Computed values

formula, space group, case, functional, result
Ti6AlInC2, Pmma, -, DFT-LDA, density of electronic states g(E) within roughly 0.4 eV on either side of the Fermi level 0.680 states/eV per atom
Mn3NiN, P-4m2, +2.4% (001) biaxial strain, rSCAN, density of electronic states g(E) within roughly 0.4 eV on either side of the Fermi level 0.481 states/eV per atom; maximum local spin moment 3.387 μ_B
Sn2SrCaNb4O12, I4/mmm, -, DFT-LDA, density of electronic states g(E) within roughly 0.4 eV on either side of the Fermi level 0.299 states/eV per atom
Hf5Zr2N7, C2/m, -, vdW-DF-cx, density of electronic states g(E) within roughly 0.4 eV on either side of the Fermi level 0.297 states/eV per atom